Simulation summary

- Co2PrGe2 (#139): DFT (r2SCAN) formation energy from the elements -0.5 eV per atom